Q: What does r2SCAN on r2SCAN+rVV10 geometries give for a free-standing (001) film of 6 cation layers cut from polar orthorhombic (Pca21) HfO2 (polar axis c, with 2 × (O replaced by 2 F) on each face per 26 Å² cell, faces named by its polarization as cut) (remark: not checked against measurements; the film left that phase as it relaxed, and what it became depends on the search; rough, as the bare film leaves this phase)?
A: The substitution energy per O replaced with 2 F, relative to the clean slab, with HF as reactant and H₂O as by-product (negative if exothermic) is -2.610 eV.

Q: What does LAK on r2SCAN geometries give for an O atom (neighbours Ga at 1.93 Å (which has 5 O), Zn at 1.95 Å (4 O), In at 2.13 Å (6 O), Zn at 2.27 Å (5 O); 2.52 Å from the defect) at interstitial H (charge 0; as H on metal; nearest metals Zn at 1.8 Å, Ga at 2.5 Å, Ga at 2.6 Å, Ga at 2.8 Å and Zn at 2.9 Å) in amorphous InGaZnO₄ (remark: a learned potential made the glass; the structure isn't a minimum in HSE06; this form is never the stable one in HSE06)?
A: The integrated s spin density within the atom's PAW sphere is 0.004 electrons and the atomic p spin population (PAW sphere) is 0.073 electrons.

Q: What does RPBE+D4 give for Si substituting for Al at the coincidence interface of Al-terminated θ-CuAl2(001) with two sheets of graphene (one solute atom per 1.08 nm², matched at 3:20 surface cells, rotated by 15°, graphene strained by 3.5% and -0.4%) (remark: the same calculation in r2SCAN missed its lab check; an idealized interface, with no sites tried inside the graphene)?
A: The solute-induced change in the work of separation per solute atom in the Rice-Wang model, solute on the CuAl₂ side after fracture (negative = embrittling) is 0.00 eV.

Task: estimate the HSE06 hybrid DFT result for a Si atom (bonded to 1 H at 1.48 Å and 3 Si at 2.31 to 2.33 Å; bonded to the added H; 5.4 Å into the Si from the interface) at a Si vacancy with added 2 H (charge 0; 4.3 Å into the Si from the interface) in a stack of Si₃N₄/Si(001) interface (remark: one small model of the interface).
Answer: IAO atomic charge of silicon in the electronic ground state 0.09 e